Calculated properties

Task: estimate the r2SCAN+rVV10 result for In2Ga3As3S3 (Pmm2).
Answer: shear modulus 23 GPa and Young's modulus 58 GPa

Q: What does r2SCAN+rVV10 give for Ti2BN (Cmcm, no. 63)?
A: The shear modulus is 166 GPa and the Young's modulus is 407 GPa.

Task: estimate the DFT (r2SCAN) result for SiS4O14 (P2_1/c, no. 14).
Answer: shear modulus 2 GPa and Young's modulus 6 GPa

Task: estimate the DFT (r2SCAN) result for LaNi2Rh3 (P6/mmm, no. 191).
Answer: shear modulus 74 GPa and Young's modulus 194 GPa

Task: estimate the DFT (r2SCAN) result for YPdIn5 (P4/mmm, no. 123).
Answer: shear modulus 28 GPa and Young's modulus 75 GPa

Task: estimate the DFT (r2SCAN) result for Li4F3 (P4/mmm, no. 123).
Answer: shear modulus 30 GPa and Young's modulus 69 GPa

Q: What does DFT (r2SCAN) give for Pt3In2 (P6_3/mmc, no. 194)?
A: The shear modulus is 64 GPa and the Young's modulus is 166 GPa.

Task: estimate the DFT (r2SCAN) result for LiSr2Ge3 (Pnnm).
Answer: shear modulus 30 GPa and Young's modulus 74 GPa

Task: estimate the r2SCAN+rVV10 result for MgSO4 (Cmcm).
Answer: shear modulus 58 GPa and Young's modulus 141 GPa

Q: What does DFT (r2SCAN) give for Ba2Mg6Sn3 (P-62m, no. 189)?
A: The shear modulus is 27 GPa and the Young's modulus is 65 GPa.

Q: What does DFT (r2SCAN) give for Mg6Cu16Si7-type Ta6Ni16Ge7?
A: The shear modulus is 103 GPa and the Young's modulus is 269 GPa.

Task: estimate the DFT (r2SCAN) result for Fe3PtSb8 (P2/m, no. 10).
Answer: shear modulus 48 GPa and Young's modulus 120 GPa